formula & symmetry & system & functional & remark & result \\
\hline
high-temperature GeSe$_2$ & - & conduction electrons & HSE06 & - & Seebeck coefficient at 300 K (doping 1e+21 per cm³) -25 μV/K \\
ZrCoBi & F-43m & - & HSE06 with spin–orbit coupling & - & undoped Seebeck coefficient with scattering by density of states (600 K) 570 μV/K; undoped Seebeck coefficient with scattering by density of states (900 K) 194 μV/K \\
monoclinic RbLu(SO$_4$)$_2$ & P2/c, #13 & conduction electrons & HSE06 with spin–orbit coupling & - & Seebeck coefficient at 300 K (doping 1e+20 per cm³) -79 μV/K \\
orthorhombic SrPtCu & Imma, #74 & - & r2SCAN & - & field gradient Vzz (Pt) -31.4 ×10²¹ V/m²; field gradient's asymmetry (Pt) 0.35 \\
HfZnGa & Imma & - & r2SCAN & - & field gradient Vzz (Hf) 1.87 ×10²¹ V/m²; field gradient's asymmetry (Hf) 0.39; quadrupole coupling size (Hf) 153 MHz; highest NQR line (Hf) 32.2 MHz \\
In$_{0.3125}$Al$_{0.6875}$P$_{0.5625}$Sb$_{0.4375}$/In$_{0.5}$Al$_{0.4375}$Ga$_{0.0625}$As heterojunction on InP(001) & - & - & HSE06 with spin–orbit coupling & the electron barrier from the first layer into the second and hole barrier from the first layer into the second missed their lab checks & electron barrier from the first layer into the second -0.479 eV \\
tetragonal BaMnGa$_2$Ge & P4/mmm, #123 & - & r2SCAN & - & fastest magnon speed 130 km/s \\
monoclinic KHfS$_2$F & P2$_1$/m, #11 & Nb replacing Hf (Nb$_{\mathrm{Hf}}$) & r2SCAN with HSE06 band edges & - & transition level above valence band (+1/0) 1.65 eV; transition level below conduction band (+1/0) 1.10 eV \\
AgTcO4F & P-1 & - & r2SCAN+rVV10 shifted to the HSE06 gap & - & refractive index at 589 nm (at 28° from a) 2.68; refractive index at 589 nm (at 39° from b) 3.62; refractive index at 589 nm (at 37° from c) 4.56 \\
monoclinic SbO$_2$F & Cc, #9 & vacant F site (Va$_{\mathrm{F}}$) & DD-RSH-CAM & further charges may be stable & transition level below conduction band (+1/0) 0.59 eV \\
tetragonal CrRhIr$_6$ & P4/mmm, #123 & - & r2SCAN with spin–orbit coupling & - & magnetic anisotropy constant 0.96 MJ/m³; magnetic anisotropy energy 0.67 meV per magnetic atom \\
SrCa2Te3 & P-3m1 & holes & r2SCAN with spin–orbit coupling & - & Seebeck coefficient at 900 K (doping 1e+21 per cm³) 69 μV/K \\
BaPt2In2 & I4/mmm & - & r2SCAN & - & field gradient Vzz (Pt) -16.0 ×10²¹ V/m²; field gradient's asymmetry (Pt) 0.00 \\
orthorhombic La$_2$MnGe$_4$ & Amm2, #38 & - & r2SCAN & - & bulk modulus 70 GPa \\
NaOsO2F2 & P21/c & - & r2SCAN & - & quadrupole coupling size (Os) 457 MHz; highest NQR line (Os) 231 MHz \\
Zr4AuInN2 & P-6m2 & 197Au Mössbauer resonance & r2SCAN & - & quadrupole splitting (Au) -5.45 mm/s; field gradient Vzz (Au) -51.4 ×10²¹ V/m²; field gradient's asymmetry (Au) 0.00 \\